SSeZn$_2$ (P-4m2, no. 115); r2SCAN meta-GGA; bulk modulus 71 GPa
bulk Janus 3R-MoSSe, freestanding sheet, 2 layers; PBE+D3(BJ); cleavage energy 0.6 J/m2